First-principles data

[ωB97M-V//r2SCAN+rVV10] fluorinated α-phase Al2O3(0001) with 15.3 F per square nanometre, reaction Al* + 3 F* + iPrOH(g) → Al vacancy + AlF2(OiPr)(g) + HF(g) at a top Al atom (originally bonded to 3 O and 3 F), lateral cell area of 1.37 nm² (remark: r2SCAN+rVV10 missed its lab check on which materials etch): overall reaction energy per atom removed = 5.11 eV
[ωB97M-V//r2SCAN+rVV10] β-ZrF4(100) with one added ZrF4 unit, reaction Zr* + 4 F* + 3 HCl(g) → ZrFCl3(g) + 3 HF(g) at the added Zr atom (originally bonded to 6 F), 1.54 nm² cell (remark: r2SCAN+rVV10 missed its lab check on which materials etch): overall reaction energy per atom removed = 2.70 eV
[RPBE//r2SCAN+rVV10] delta-ZnCl2 (100), reaction Zn* + 2 Cl* + 2 CH4(g) → Zn vacancy + Zn(CH3)2(g) + 2 HCl(g) at a top Zn atom (originally bonded to 4 Cl), lateral cell area of 1.82 nm² (remark: r2SCAN+rVV10 missed its lab check on which materials etch): overall reaction energy per atom removed = 4.09 eV
[RPBE//r2SCAN+rVV10] fluorinated In2O3(111) surface of the bixbyite phase at a F coverage of 3.4 nm⁻², reaction In* + 3 F* + 2 Sn(acac)2(g) → In vacancy + InF(acac)2(g) + 2 SnF(acac)(g) at a top In atom (originally bonded to 3 O and 3 F), lateral cell area of 1.78 nm² (remark: r2SCAN+rVV10 missed its lab check on which materials etch): overall reaction energy per atom removed = 2.06 eV